First-principles data

## InGaZnO4 (P2/m), Sn on Ga's site next to interstitial F, Ga and Zn ordered in rows, charge 0, atom: O with 1 Ga at 1.91 Å, 2 Zn at 2.04 to 2.05 Å and 1 Sn at 2.14 Å, 2.1 Å from the defect
HSE06 ΔSCF on r2SCAN geometries results
remark: such values missed their lab check
O 1s core-level shift relative to the same site in the perfect crystal: 0.43 eV
O 1s XPS chemical shift vs. the mean of all oxygen sites in the defect-free crystal: 0.49 eV

## OH-terminated amorphous Al2O3 (7.2 OH nm⁻²), O atom (bonded to H and C; donating an H bond to O) of intact adsorbed EtCOOH, coverage 0.90 per nm²
r2SCAN ΔSCF on r2SCAN+rVV10 geometries results
remark: not checked against measurements; one small patch, and a learned potential made the glass; the surface is metastable, as it has a lower form
core-level O 1s binding-energy shift (relative to O bonded to H and C in gaseous EtCOOH): -0.95 eV
initial-state part of the O 1s shift (relative to O bonded to H and C in gaseous EtCOOH): 0.35 eV
final-state (screening) part of the O 1s shift (relative to O bonded to H and C in gaseous EtCOOH): -1.30 eV

## amorphous In-Zn-O with In:Zn = 2:1, O atom (neighbours Zn at 2.04 Å (which has 5 O), In at 2.08 Å (5 O), In at 2.14 Å (6 O), Zn at 2.22 Å (5 O)), defect-free, quenched sample 1
r2SCAN ΔSCF results
remark: not checked against measurements; a learned potential made the glass
O 1s core-level binding energy shift relative to the O average in the defect-free film: -0.48 eV

## bilayer of a-Al2O3 on top of a-In3GaZn2O8, O atom (bonded to 3 Al at 1.77 to 1.84 Å; 4.7 Å into the amorphous Al2O3 from the interface) in a stack
HSE06 ΔSCF results
remark: atoms' shifts narrowly missed their lab check; one small model of the interface; includes this model's interface dipole
ΔEB(O 1s) referenced to the average line position inside the a-In3GaZn2O8 layer: 1.38 eV

## amorphous Ga-Zn-O with Ga:Zn = 1:5, O atom (neighbours Zn at 1.95 Å (which has 4 O), Zn at 1.97 Å (4 O), Zn at 1.97 Å (4 O), Zn at 2.00 Å (4 O)), defect-free, quenched sample 2
HSE06 ΔSCF on r2SCAN geometries results
remark: not checked against measurements; a learned potential made the glass
O 1s core-level binding energy shift relative to the O average in the defect-free film: -0.32 eV

## β-Ga2O3, point defect Na_{Ga}, charge -2, on the Ga site with 6 O at 1.94 to 2.07 Å, atom: O with 2 Ga at 1.78 Å and 1 Na at 2.11 Å, 2.1 Å from the defect
PBEsol ΔSCF on r2SCAN geometries results
remark: such values missed their lab check
O 1s core-level shift relative to the same site in the perfect crystal: -1.64 eV
O 1s XPS chemical shift vs. the mean of all oxygen sites in the defect-free crystal: -1.53 eV

## amorphous indium gallium zinc oxide with an atomic ratio of In:Ga:Zn = 4:1:1, O atom (neighbours Zn at 1.94 Å (which has 4 O), Zn at 1.95 Å (4 O), In at 2.02 Å (3 O); 2.99 Å from the defect) at an O vacancy holding one H (charge -1; as H on metal; the missing O was bonded to 3 In and 1 Ga; nearest metals In at 2.2 Å, In at 2.2 Å, Ga at 2.6 Å, In at 2.9 Å and In at 3.0 Å)
HSE06 ΔSCF on r2SCAN geometries results
remark: not checked against measurements; a learned potential made the glass; metals trap two of the electrons, and in HSE06 such forms are almost never as stable as charge +1; includes a lasting rearrangement of the glass; without the cell's charged background, about 0.2 eV higher per unit of positive charge
O 1s core-level binding energy shift relative to the O average in the defect-free film: -0.55 eV

## amorphous In-Ga-Zn oxide (In:Ga:Zn = 1:3:2), O atom (neighbours Ga at 1.85 Å (which has 4 O), Ga at 1.86 Å (4 O), In at 2.30 Å (6 O); 2.38 Å from the defect) at an O vacancy (charge 0; the missing O was bonded to 1 In and 3 Ga; nearest metals Ga at 1.4 Å, Ga at 1.5 Å, Ga at 2.4 Å, In at 2.4 Å and Ga at 3.2 Å)
LAK ΔSCF on r2SCAN geometries results
remark: not checked against measurements; a learned potential made the glass
O 1s core-level binding energy shift relative to the O average in the defect-free film: 0.68 eV

## monoclinic ZrO2 (P21/c), Cl on O's site next to Ge on Zr's site, charge +1, on the O site with 3 Zr at 2.05 to 2.16 Å, atom: O with 1 Ge at 1.83 Å and 3 Zr at 2.13 to 2.30 Å, 1.8 Å from the defect
HSE06 ΔSCF on r2SCAN geometries results
remark: such values missed their lab check
O 1s core-level shift relative to the same site in the perfect crystal: 0.97 eV
O 1s XPS chemical shift vs. the mean of all oxygen sites in the defect-free crystal: 1.22 eV

## bilayer of a-HfO2 on top of a-InGaZnO4, O atom (bonded to 1 H at 0.97 Å, 1 Zn at 2.03 Å and 2 In at 2.12 to 2.33 Å; bonded to the added H; 5.4 Å into the amorphous InGaZnO4 from the interface) at Al on Ga's site with added H (charge +1; 6.1 Å into the amorphous InGaZnO4 from the interface) in a stack
r2SCAN ΔSCF on HSE06 geometries results
remark: atoms' shifts narrowly missed their lab check; one small model of the interface
O 1s chemical shift relative to the same atom in the absence of the defect: 2.62 eV

## α-quartz SiO2, O_{i}-Hf_{Si} associate, charge -2, atom: O with 1 Si at 1.70 Å and 1 Hf at 2.01 Å, part of the defect
HSE06 ΔSCF on r2SCAN geometries results
remark: such values missed their lab check
O 1s core-level shift (CLS) referenced to the ideal bulk crystal: -4.42 eV

## amorphous indium gallium zinc oxide with an atomic ratio of In:Ga:Zn = 1:2:1, O atom (of a hydroxyl; neighbours Zn at 2.03 Å (which has 4 O), In at 2.14 Å (6 O), In at 2.44 Å (6 O); H at 0.973 Å; 0.97 Å from the defect) at interstitial H (charge +1; as a hydroxyl; nearest metals Zn at 2.4 Å, In at 2.6 Å, In at 2.6 Å, Ga at 2.9 Å and Ga at 3.0 Å)
LAK ΔSCF on r2SCAN geometries results
remark: a learned potential made the glass; without the cell's charged background, about 0.2 eV higher per unit of positive charge
O 1s core-level binding energy shift relative to the O average in the defect-free film: 1.13 eV

## HfO2/SiO2 on Si(001) (model 2), O atom (bonded to 2 Si at 1.64 to 1.65 Å with an angle of 149°; 1.7 Å from the defect's centre; at the Si/SiO2 interface at the channel's upper face) at a Si dangling bond (backed by two Si and one O) (charge 0; spin moment 1 μB; 0.6 Å into the Si from the Si/SiO2 interface at the channel's upper face) in a stack
HSE06 ΔSCF results
remark: atoms' shifts narrowly missed their lab check; one small model of the interface; the mean of any spin-split line
O 1s XPS chemical shift from the mean line inside the amorphous SiO2 on the top face of the channel in the defect-free stack: -1.28 eV

## amorphous indium gallium zinc oxide with an atomic ratio of In:Ga:Zn = 2:1:1, O atom (neighbours Ga at 1.88 Å (which has 4 O), Ga at 2.02 Å (5 O), In at 2.15 Å (6 O), In at 2.40 Å (6 O); 2.6 Å from the defect) at an O vacancy (charge +2; the missing O was bonded to 2 Ga and 1 Zn; nearest metals Zn at 2.0 Å, Ga at 2.2 Å, Ga at 2.3 Å, Ga at 2.5 Å and Ga at 3.3 Å)
r2SCAN ΔSCF results
remark: not checked against measurements; a learned potential made the glass; without the cell's charged background, about 0.2 eV higher per unit of positive charge
O 1s core-level binding energy shift relative to the O average in the defect-free film: 0.64 eV

## amorphous indium gallium zinc oxide with an atomic ratio of In:Ga:Zn = 4:2:3, O atom (neighbours Zn at 1.88 Å (which has 4 O), In at 2.12 Å (6 O), In at 2.17 Å (6 O), In at 2.60 Å (5 O); 2.65 Å from the defect) at interstitial H (charge -1; as H on metal; nearest metals In at 1.9 Å, In at 1.9 Å, Zn at 3.5 Å, Zn at 3.5 Å and In at 3.6 Å)
HSE06 ΔSCF on r2SCAN geometries results
remark: not checked against measurements; a learned potential made the glass; usually not the lowest form at this charge; includes a lasting rearrangement of the glass; without the cell's charged background, about 0.2 eV higher per unit of positive charge
O 1s core-level binding energy shift relative to the O average in the defect-free film: -0.74 eV

## baddeleyite-type HfO2, N_{i}-Si_{Hf} associate, charge +1, atom: O with 1 N at 1.42 Å and 2 Hf at 2.11 to 2.26 Å, 1.4 Å from the defect
PBEsol ΔSCF on r2SCAN geometries results
remark: such values missed their lab check
O 1s core-level shift relative to the same site in the perfect crystal: 2.02 eV
O 1s XPS chemical shift vs. the mean of all oxygen sites in the defect-free crystal: 1.79 eV

## bilayer of a-HfO2 on top of a-Al2O3, O atom (bonded to 2 Hf at 1.91 to 1.98 Å with an angle of 155°; 3.1 Å into the amorphous HfO2 from the interface) in a stack
HSE06 ΔSCF results
remark: atoms' shifts narrowly missed their lab check; one small model of the interface
ΔEB(O 1s) referenced to the average line position inside the a-HfO2 layer: -0.61 eV

## SiO2 on Si(001), O atom (bonded to 2 Si at 1.61 to 1.63 Å with an angle of 144°; 3.9 Å from the defect's centre; 1.8 Å into the amorphous SiO2 from the interface) at a Si dangling bond (backed by three Si, a model of the Pb1 centre) with N in place of the Si (charge 0; 1.2 Å into the Si from the interface) in a stack
r2SCAN ΔSCF on HSE06 geometries results
remark: atoms' shifts narrowly missed their lab check; one small model of the interface
O 1s chemical shift relative to the same atom in the absence of the defect: -0.05 eV

## sandwich of non-crystalline HfO2 between TiN(001) slabs (oxygen content raised by 5.2 atoms per nm²), O atom (bonded to 3 Hf at 2.08 to 2.21 Å; 2.0 Å from the defect's centre; 5.0 Å into the amorphous HfO2 from the electrode's outer plane) at an O vacancy (4.2 Å into the amorphous HfO2 from the electrode's outer plane) in a stack
r2SCAN ΔSCF results
remark: atoms' shifts narrowly missed their lab check; one small model of the interface; the stack has a lower, rebuilt form; includes a wider rearrangement of the stack
O 1s chemical shift relative to the same atom in the absence of the defect: -0.11 eV

## sinoite (Si2N2O), V_{Si}-O_{N} associate, charge -1, atom: O with 2 Si at 1.62 to 1.63 Å, part of the defect
r2SCAN ΔSCF results
remark: such values missed their lab check
O 1s core-level shift (CLS) referenced to the ideal bulk crystal: -0.30 eV
O 1s initial-state CLS vs. defect-free bulk: -0.42 eV
final-state term of the O 1s CLS (referenced to the defect-free bulk): 0.12 eV

## Al2O3 on GaN(0001), O atom (bonded to 3 Al at 1.70 to 1.88 Å; 5.0 Å from the defect's centre; 5.1 Å into the amorphous Al2O3 from the interface at the Ga face (0001) of GaN) at an O vacancy (charge 0; 3.6 Å into the amorphous Al2O3 from the interface at the Ga face (0001) of GaN) in a stack
PBEsol ΔSCF on HSE06 geometries results
remark: atoms' shifts narrowly missed their lab check; one small model of the interface; the glass has partly ordered
ΔBE(O 1s) vs. the interior mean of defect-free amorphous Al2O3: -0.75 eV
initial-state term of the O 1s XPS chemical shift, measured from the mean peak position within the amorphous Al2O3 layer of the model without the defect: -0.79 eV
final-state contribution to the O 1s core-level shift relative to the mean line inside defect-free amorphous Al2O3: 0.04 eV

## (111)-oriented TiN with O on every N site of the next growth layer and H attached to one of every three such O atoms, O atom (bonded to 2 O, and to Ti of the surface) of intact adsorbed O3, coverage 1.08 per nm²
RPBE ΔSCF on r2SCAN+rVV10 geometries results
remark: not checked against measurements; an idealized termination; at best metastable, as a reacted form is lower; a bond of the surface opens
core-level O 1s binding-energy shift (relative to O bonded to 2 O in gaseous O3, after adding the adsorbate-free surface's work function): -9.73 eV

## amorphous indium gallium zinc oxide with an atomic ratio of In:Ga:Zn = 3:1:2, O atom (neighbours Zn at 1.90 Å (which has 4 O), Zn at 1.92 Å (4 O), Zn at 1.93 Å (4 O), In at 2.25 Å (5 O); 2.66 Å from the defect) at interstitial H (charge -1; as H on metal; nearest metals In at 1.8 Å, Ga at 2.2 Å, Zn at 2.3 Å, In at 3.1 Å and In at 3.3 Å)
r2SCAN ΔSCF results
remark: not checked against measurements; a learned potential made the glass; usually not the lowest form at this charge; without the cell's charged background, about 0.2 eV higher per unit of positive charge
O 1s core-level binding energy shift relative to the O average in the defect-free film: -0.25 eV

## amorphous indium gallium zinc oxide with an atomic ratio of In:Ga:Zn = 1:4:1, O atom (of a hydroxyl; neighbours Ga at 1.97 Å (which has 5 O), Ga at 2.03 Å (5 O); H at 0.976 Å; 0.98 Å from the defect) at interstitial H (charge +1; as a hydroxyl; nearest metals Ga at 2.5 Å, Ga at 2.5 Å, Ga at 2.7 Å, Ga at 2.7 Å and Ga at 2.8 Å)
LAK ΔSCF on r2SCAN geometries results
remark: a learned potential made the glass; without the cell's charged background, about 0.2 eV higher per unit of positive charge
O 1s core-level binding energy shift relative to the O average in the defect-free film: 1.65 eV

## amorphous indium gallium zinc oxide with an atomic ratio of In:Ga:Zn = 5:1:3, O atom (neighbours Ga at 1.86 Å (which has 4 O), In at 2.08 Å (5 O), In at 2.15 Å (6 O); 2.49 Å from the defect) at interstitial H (charge -1; as H on metal; nearest metals In at 1.8 Å, Ga at 2.0 Å, Ga at 2.6 Å, Zn at 2.8 Å and In at 3.4 Å)
LAK ΔSCF on r2SCAN geometries results
remark: not checked against measurements; a learned potential made the glass; usually not the lowest form at this charge; without the cell's charged background, about 0.2 eV higher per unit of positive charge
O 1s core-level binding energy shift relative to the O average in the defect-free film: -0.38 eV

## bare Mo(110), O atom (in CO; bonded to C, and to 2 Mo of the surface; one of 2 alike) of the adsorbed product of the step Co(C5H5)(CO)* → Co(C5H5)* + CO* (earlier: CoCp(CO)2 dissociates at its bond to CO), coverage 0.89 per nm²
PBEsol ΔSCF on r2SCAN+rVV10 geometries results
remark: not checked against measurements; the product may have lower forms
core-level O 1s binding-energy shift (relative to O bonded to C in gaseous CoCp(CO)2, after adding the adsorbate-free surface's work function): -2.56 eV

## TaC(001)/monoclinic HfO2(001)/TaC(001), O atom (bonded to 2 Hf at 2.03 to 2.04 Å and 1 Ta at 2.14 Å; 2.1 Å into the monoclinic HfO2(001) from the electrode's outer plane) in a stack
r2SCAN ΔSCF results
remark: atoms' shifts narrowly missed their lab check; one small model of the interface; the shift's zero is unsure by a few tenths of an eV
oxygen 1s binding energy minus its average over the monoclinic HfO2(001) region 3 to 5.5 Å away from the metal: -0.76 eV

## a-HfO2 on monolayer WS2, O atom (bonded to 3 Hf at 2.05 to 2.29 Å; 6.3 Å into the amorphous HfO2 from the interface) in a stack
HSE06 ΔSCF on HSE06+D3(BJ) geometries results
remark: atoms' shifts narrowly missed their lab check; one small model of the interface
ΔEB(O 1s) referenced to the average line position inside the a-HfO2 layer: -0.33 eV

## amorphous In2O3, O atom (neighbours In at 2.17 Å (which has 5 O), In at 2.22 Å (5 O), In at 2.28 Å (4 O), In at 2.32 Å (6 O); 3.64 Å from the defect) at an O vacancy (charge 0; the missing O was bonded to 3 In; nearest metals In at 1.5 Å, In at 1.8 Å, In at 3.0 Å, In at 3.6 Å and In at 3.7 Å)
HSE06 ΔSCF on r2SCAN geometries results
remark: not checked against measurements; a learned potential made the glass
O 1s core-level binding energy shift relative to the O average in the defect-free film: 0.31 eV

## amorphous In-Ga-O with In:Ga = 1:2, O atom (neighbours Ga at 1.81 Å (which has 4 O), Ga at 1.87 Å (6 O), Ga at 1.93 Å (5 O)), defect-free, quenched sample 2
r2SCAN ΔSCF results
remark: not checked against measurements; a learned potential made the glass
O 1s core-level binding energy shift relative to the O average in the defect-free film: 0.24 eV

## bare Ru(0001), O atom (in O3Ru; bonded to Ru, and to 2 Ru of the surface) of the adsorbed product of the step RuO4 → RuO3* + O*, coverage 0.99 per nm²
RPBE ΔSCF on r2SCAN+rVV10 geometries results
remark: not checked against measurements; the product may have lower forms
BE(O 1s) + Φ(adsorbate-free surface) − BE(O 1s, O bonded to Ru in RuO4 gas): -4.30 eV

## hexagonal La2O3, point defect C_{La}, charge +1, on the O site with 4 La at 2.37 to 2.45 Å, atom: O with 1 C at 1.31 Å and 3 La at 2.68 to 2.98 Å, 1.3 Å from the defect
HSE06 ΔSCF on r2SCAN geometries results
remark: such values missed their lab check
O 1s core-level shift relative to the same site in the perfect crystal: 2.53 eV
O 1s XPS chemical shift vs. the mean of all oxygen sites in the defect-free crystal: 2.66 eV